Mo-Rh compound MoRh in Pmma, orthorhombic by SOGGA -> theoretical bandgap 0.00 eV [measured: MoRh (phase not stated): band gap = 0 eV (a metal, no gap)]
Nb2VN3 in R32 by MS2 -> electronic DOS in a window of about ±0.2 eV centered on the Fermi energy 0.107 states/eV per atom